r2SCAN with HSE06 band edges gives Ti vacancy in pre-perovskite PbTiO3 (I4/m) a no. of unpaired e⁻ (charge +2) of 0.00, a no. of unpaired e⁻ (charge 0) of 2, a no. of unpaired e⁻ (charge -2) of 0.00 and a no. of unpaired e⁻ (charge -4) of 0.00.